Within r2SCAN on r2SCAN+rVV10 geometries, a C atom (in a molecule with no bond to the surface; bonded to 3 H and C; one of 3 alike) of intact adsorbed NEt3 on a-SiO₂ with OH coverage of 4.1 nm⁻² (θ = 0.69 nm⁻²) (remark: one small patch, and a learned potential made the glass; the surface is metastable, as it has a lower form; at best metastable, as a reacted form is lower) is found to have a Bader charge of C (ground state) of 0.03 e, a Bader charge of C (with the core hole, counting its charge) of -1.12 e and an adsorbate's gain of Bader electrons with the core hole (which overstates the charge transfer) of 0.05.